r2SCAN ΔSCF on r2SCAN+rVV10 geometries gives an N atom (in C8H24N4Ta; bonded to 2 C and Ta; N-C 1.45 to 1.46 Å, N-Ta 2.00 Å; one of 2 alike) of the adsorbed product of the step Ta(NMe2)5 → Ta(NMe2)4* + NMe2* on clean a-InGaZnO4 slab (coverage 0.86 per nm²) (remark: its lab check passed, but had no case like this; one small patch, and a learned potential made the glass; the product may have lower forms) a BE(N 1s) relative to E_vac of the surface prior to adsorption (single-line experimental calibration) of 403.94 eV.